First-principles data

Ba2MnNbO6 [I4/mmm] was studied in PBE+U, where its formation energy from the elements equals -3.0 eV/atom.
Within DFT (PBE), monoclinic ZnSn5SSe5 [Pm] is found to have a density of 5.118 g/cc, a mean nearest-neighbour distance of 2.657 Å, a unit-cell edge length a of 8.492 Å, a b-axis length of 4.113 Å, a c lattice constant of 10.46 Å and a conventional-cell β of 105.3 deg.